Calculations on Ru substituting for In (site 3 of 3) in Pt3In2 [P63/mmc] (1 in 16) with r²SCAN+D3(BJ)-ATM (remark: doubtful: it includes the strain energy of another functional's geometry) yield a substitutional energy of 2.9 eV. Calculations on chlorine at the sulfur position in AuCu2GaS4 (gold copper gallium sulfide) [I-42m] (substituted fraction x = 1/16) with r2SCAN meta-GGA yield a near-Fermi-level density of states (DOS, window half-width ≈ 0.4 eV) of 0.547 states/eV per atom. With r2SCAN meta-GGA, we obtain for a (010) film of NbMo4 (about 9 Å thick ({110} on the underlying cubic axes), with W for the outermost Mo) a work function Φ of 4.8 eV. With DFT-LDA, we obtain for a neutral H interstitial in BaMgAsH [P4/nmm] (32-atom cell, from the pure elements) (remark: doubtful: it includes the strain energy of another functional's geometry) a ΔE_f of 1.0 eV. With DFT (PBEsol), we obtain for Sc2Co12P7 (scandium cobalt phosphide) [P-6] a largest single-site spin moment (m_max) of 0.674 μB. Calculations on sulfur at the boron position in AlB2-type niobium diboride [P6/mmm] (substituted fraction x = 1/16) with r²SCAN+D3(BJ) yield a near-Fermi-level density of states (DOS, window half-width ≈ 0.4 eV) of 0.390 states/eV per atom. With r2SCAN meta-GGA, we obtain for WSe3O12 [R-3] a directionally averaged hole effective mass (harmonic mean) of 2.172 m₀ and a WO3–SeO3 mixing energy (R-3c endmembers as reference) of 1.270 meV per atom. With rev-vdW-DF2, we obtain for HfGe3O8 [P2/m] a theoretical largest eigenvalue gap in the neighborhood of the Fermi level of 1.621 eV and a theoretical energy gap between occupied and unoccupied states of 1.621 eV. Calculations on indium at the titanium position in TiMo2Si2C5 [R3m] (substituted fraction x = 1/4) with DFT (PBEsol) yield a near-Fermi-level density of states (DOS, window half-width ≈ 0.4 eV) of 0.366 states/eV per atom. With DFT-LDA, we obtain for the (100) surface of SrPdNiSb2 (strontium palladium nickel antimonide) [P4/nmm] (6.8 Å slab) a work function Φ of 3.9 eV. With HSEsol, we obtain for tin at the iron position in L21 Co2FeAl (substituted fraction x = 1/8) a near-Fermi-level density of states (DOS, window half-width ≈ 0.4 eV) of 0.384 states/eV per atom, a near-E_F spin polarization of -25.68 %, a net spin magnetic moment per cell of 37.5 μB and a largest single-site spin moment (m_max) of 3.188 μB. With HLE16, we obtain for a neutral gallium-on-arsenic antisite defect in In3GaP3As [Amm2] (32 atoms per supercell) a largest single-site spin moment (m_max) of 0.399 μB. Calculations on vanadium at the hafnium position in Hf2Zr3CrN6 (hafnium zirconium chromium nitride) [P-3m1] (substituted fraction x = 1/6) with r2SCAN meta-GGA yield a near-Fermi-level density of states (DOS, window half-width ≈ 0.4 eV) of 0.266 states/eV per atom, a near-E_F spin polarization of -10.70 %, a net spin magnetic moment per cell of 9.687 μB and a largest single-site spin moment (m_max) of 2.366 μB. With PBEsol+SOC, we obtain for MgFeAlO4 (magnesium iron aluminum oxide) [Imma] a largest single-site spin moment (m_max) of 3.914 μB and a maximum absolute local orbital moment of 0.018 μB. Calculations on a (111) slab of Nb-W compound NbW (roughly 7 Å in thickness, outermost Nb sites occupied by V) with HSE06 hybrid DFT yield a theoretical band gap E_g of 0.0 eV. Calculations on ruthenium at the iridium position in Ti3IrO (titanium iridium oxide) [Cmcm] (substituted fraction x = 1/6) with HSE12+SOC yield a near-Fermi-level density of states (DOS, window half-width ≈ 0.4 eV) of 0.377 states/eV per atom. Calculations on vanadium at the manganese position (site 1 of 3) in Mn-Ga compound MnGa [R-3m] (substituted fraction x = 1/13) with DFT (PBEsol) (remark: doubtful) yield a near-Fermi-level density of states (DOS, window half-width ≈ 0.4 eV) of 0.826 states/eV per atom, a near-E_F spin polarization of 13.36 %, a net spin magnetic moment per cell of 20.24 μB and a largest single-site spin moment (m_max) of 2.005 μB. With HSE06 hybrid DFT, we obtain for the (100) surface of orthorhombic GdVO3 (11.2 Å slab) (remark: not the ground state; doubtful: it includes the strain energy of another functional's geometry) a specific surface energy of 1.4 J/m². With r²SCAN+SOC, we obtain for the (110) surface of cadmium fluoride (CdF2) [P4_2/mnm] (14.5 Å slab) a specific surface energy of 0.5 J/m². With r2SCAN meta-GGA, we obtain for platinum at the cobalt position (site 1 of 3) in La2Co5B4 (lanthanum cobalt boride) [Fmmm] (substituted fraction x = 1/15) a near-Fermi-level density of states (DOS, window half-width ≈ 0.4 eV) of 0.468 states/eV per atom. With DFT (PBEsol), we obtain for the (11-20) surface of BaSrMgPd [R3m] (4.6 Å film) a near-Fermi-level density of states (DOS, window half-width ≈ 0.2 eV) of 0.522 states/eV per atom. Calculations on a neutral vacant gallium site in In2GaSb3 (indium gallium antimonide) [Cm] (30 atoms per supercell) with HSE06 hybrid DFT (remark: doubtful) yield a net spin magnetic moment per cell of 1 μB. Calculations on neutral interstitial calcium in Ca-In-Ga compound CaIn2Ga2 [I4/mmm] (25 atoms per supercell) with HSE06 hybrid DFT yield a near-Fermi-level density of states (DOS, window half-width ≈ 0.4 eV) of 0.327 states/eV per atom. Calculations on a neutral hydrogen interstitial in Ca4BiTe2I [I4/mmm] (32 atoms per supercell) with HSE06 hybrid DFT yield a theoretical energy gap between occupied and unoccupied states of 0.000 eV. With HLE16, we obtain for Pb substituting for Li in LiScTi2O6 [Pmc21] (1 in 4) a net spin magnetic moment per cell of 1.001 μB and a largest single-site spin moment (m_max) of 0.230 μB. Calculations on the (001) surface of CsAu2F7 [C2/c] (12.6 Å film) with r²SCAN+D3(BJ)-ATM yield a conduction band minimum below the vacuum level of 5.7 eV. With r2SCAN meta-GGA, we obtain for the Ti-Nb-Al compound Ti3Nb2Al2 [R-3m] an average volume per atom of 17 Å^3/atom. Calculations on the (010) surface of Cs2OsO2F4 [C2/m] (9.5 Å film) with HSE06 hybrid DFT yield a VBM depth below vacuum of 6.2 eV. With PET-OMAD-S (machine-learned potential), we obtain for InGaS2 (indium gallium sulfide) [C2/c] a B_0 of 23 GPa. With DFT (PBEsol), we obtain for aluminum at the nickel position in Ni-Ag-Cu compound NiAgCu2 [P4/mmm] (substituted fraction x = 1/8) a near-Fermi-level density of states (DOS, window half-width ≈ 0.4 eV) of 0.548 states/eV per atom. With DFT (PBEsol), we obtain for vanadium monoboride (VB) [Pnma] a Debye temperature (elastic) of 1039 K. With HSE06 hybrid DFT, we obtain for scandium at the tantalum position in Ta-Nb-Ru compound Ta2Nb2Ru [I4/mmm] (substituted fraction x = 1/10) a near-Fermi-level density of states (DOS, window half-width ≈ 0.4 eV) of 0.547 states/eV per atom.